First-principles data

According to r²SCAN, B at the Ir Σ3 (111)[1-10] symmetric tilt GB (fcc) (minimum-energy interstitial configuration, one solute per 0.77 nm²) (remark: this method missed its lab check) has an impurity segregation energy, bulk Ir interstitial site as zero (negative = exothermic segregation) of 0.02 eV.